First-principles data

Q: What does r2SCAN give for Ta₂RuCo₂Ni₃ [Amm2]?
A: The formation enthalpy is -0.3 eV atom⁻¹.

Task: estimate the HSE06+D3(BJ) result for the neutral Nb vacancy (9-fold site) in Nb₃Te₂ [I4/mmm] (25-atom host supercell).
Answer: average DOS within approximately ±0.4 eV of the Fermi level 0.422 states/eV per atom

Q: What does r2SCAN give for Cl substituting for O (site 9 of 9) in Ba2V3O9 [P21] (1 in 18)?
A: The lattice parameter a is 8.889 Å, the b-axis length is 5.849 Å, the unit-cell edge length c is 9.662 Å, the average distance from the dopant site to its 2 nearest neighbors is 2.494 Å and the ΔV/V (per-atom volumes) is 7.082 %.

Task: estimate the PBEsol result for Ti₅Zn₂Al(100) [I4/mmm] (d_slab = 9.9 Å).
Answer: work function 4.0 eV

Task: estimate the r2SCAN result for Ni substituting for Au in Au3Cu [Pm-3m] (1 in 24).
Answer: average DOS within approximately ±0.4 eV of the Fermi level 0.295 states/eV per atom

Task: estimate the r2SCAN result for Heusler MgNi₂In.
Answer: average DOS within approximately ±0.4 eV of the Fermi level 0.581 states/eV per atom

Task: estimate the PET-OMat-S (machine-learned potential) result for the neutral Se vacancy (6-fold site) in Sb₃Se₄ [R3̄m] (49-atom simulation cell, Se-rich chemical potentials) (remark: doubtful: it includes the strain energy of another functional's geometry).
Answer: E_f -0.2 eV

Task: estimate the r2SCAN+rVV10 result for CsRbFeH₄ [I4̄m2] (remark: doubtful: it includes the strain energy of another functional's geometry).
Answer: formation enthalpy 0.1 eV atom⁻¹

Task: estimate the r2SCAN+D3(BJ) result for a neutral Se-on-Te antisite (next to 1 Hf and 2 Ta) in HfTaSe2Te2 [P-1] (24-atom cell, from the pure elements).
Answer: E_f -0.8 eV

Task: estimate the rVV10 result for a sheet of MnCo₂Se₆ [C2/m] (2-layer slab).
Answer: magnetization M 0.3 Bohr magnetons per atom

Q: What does HSEsol give for SrBiO₂Cl(010) [P2₁/m] (d_slab = 8.4 Å)?
A: The electron affinity (EA) is 1.9 eV.

Q: What does HISS give for a neutral P-on-Sc antisite (15-fold site) in Sc2Ni12P7 [P-6] (42-atom cell)?
A: The average DOS within approximately ±0.4 eV of the Fermi level is 0.318 states/eV per atom.

Task: estimate the rev-vdW-DF2+SOC result for a Fe atom occupying a Mn lattice site (next to 1 Ag, 5 Mn and 8 Pd) in Mn₄Pd₅Ag [P4/mmm] (25% Fe substitution) (remark: not the ground state).
Answer: average DOS within approximately ±0.4 eV of the Fermi level 0.649 states/eV per atom, net spin magnetisation per cell 16.71 μB, maximum local spin moment 3.871 μB and magnitude of the largest atomic orbital magnetic moment 0.078 μB

Task: estimate the PET-OMat-S (machine-learned potential) result for Sc₄NbCo₅ [P4/mmm].
Answer: bulk modulus B_0 117 GPa

Q: What does HSE06 give for a Zn atom occupying a Rh lattice site in L12 TiRh₃ (1 of 24 replaced)?
A: The substitutional energy is 0.1 eV.

Q: What does PBE0-1/3 give for the neutral Te vacancy (site 1 of 6) in HgZnTe₂ [P1] (24-atom host supercell)?
A: The computed largest spacing between adjacent energy levels near the Fermi level is 2.395 eV and the computed energy gap between occupied and unoccupied states is 2.395 eV.

Q: What does HSE06+D3 give for a sheet of TiCl2 [Fmm2] (3 layers)?
A: The ionization energy is 4.5 eV.

Task: estimate the PBEsol result for a Cd atom occupying a Mn lattice site (next to 4 Nb and 4 Ti) in Ti₃NbMn₄ [Pmmm] (6.25% Cd substitution).
Answer: spin polarisation near the Fermi level -16.38 %, net spin magnetisation per cell 3.332 μB and maximum local spin moment 0.413 μB

Q: What does PBEsol give for a Sb atom occupying a S lattice site (next to 3 Cd and 1 Hg) in Cd₅HgS₂Se₄ [P3] (16.7% Sb substitution) (remark: doubtful)?
A: The net spin magnetisation per cell is 0.500 μB and the maximum local spin moment is 0.104 μB.

Q: What does HSE06 give for a Ti atom occupying a Si lattice site in orthorhombic BeSiN₂ (1 of 8 replaced)?
A: The computed largest spacing between adjacent energy levels near the Fermi level is 5.205 eV and the computed energy gap between occupied and unoccupied states is 5.205 eV.

Q: What does HSE06 give for the (101) surface of YCuBi2 [P4/nmm] (8.1 Å film) (remark: doubtful: it includes the strain energy of another functional's geometry)?
A: The γ_surf is 0.6 J/m2.

Q: What does r2SCAN+SOC give for Cd substituting for Ag (site 1 of 2) in Ag3Sn [I4/mmm] (1 in 24) (remark: doubtful: it includes the strain energy of another functional's geometry)?
A: The substitutional energy is 0.2 eV.

Task: estimate the TM result for L12 Pt₃In(111) (d_slab = 11.5 Å).
Answer: work function 4.9 eV

Q: What does PBEsol give for BaCa₂Mg₉ [R3̄m]?
A: The C33 is 59.96 GPa, the C44 is 20.07 GPa and the VRH Poisson's ratio is 0.247.

Task: estimate the GAM result for CoPt₂(110) [I4/mmm] (d_slab = 5.7 Å).
Answer: average DOS within approximately ±0.2 eV of the Fermi level 1.408 states/eV per atom, spin polarisation near the Fermi level -64.31 % and maximum local spin moment 2.215 μB

Task: estimate the rev-vdW-DF2 result for a Pt atom occupying an In lattice site in thortveitite-type In₂Ge₂O₇ [C2/m] (1 of 6 replaced).
Answer: net spin magnetisation per cell 0.999 μB and maximum local spin moment 0.594 μB

Q: What does r2SCAN give for a sheet of Hf₂VSnS₈ [P2/m] (2-layer slab)?
A: The maximum local spin moment is 1.079 μB.

Q: What does r2SCAN give for Np₂Pt₂In [P4/mbm] (remark: doubtful: it includes the strain energy of another functional's geometry)?
A: The formation enthalpy is -0.9 eV atom⁻¹.

Q: What does HSE06 give for Y₂BiSbO₈(010) [Cmmm] (d_slab = 10.8 Å)?
A: The computed band gap is 1.9 eV.

Q: What does r2SCAN give for HfTi₃Mn₂(110) [P4/mmm] (d_slab = 8.5 Å)?
A: The average DOS within approximately ±0.2 eV of the Fermi level is 0.990 states/eV per atom.

Task: estimate the LDA result for a neutral Sn-on-Au antisite in AuSn₃ [C2] (32-atom host supercell).
Answer: average DOS within approximately ±0.4 eV of the Fermi level 0.457 states/eV per atom

Q: What does r2SCAN+D3(BJ)-ATM give for a Zn atom occupying a Ga lattice site in Ga₂Se₂Te [I4₁md] (1 of 16 replaced) (remark: doubtful: the moment doesn't fit the electron count, so bands are partly filled on this k-mesh)?
A: The net spin magnetisation per cell is 0.532 μB and the maximum local spin moment is 0.157 μB.